Calculated properties

Calculations on GaCl2I [P-1] (at p = 0.5 GPa) with rVV10 (remark: without LO-TO splitting) yield an ω_max(Γ) of 387 cm-1.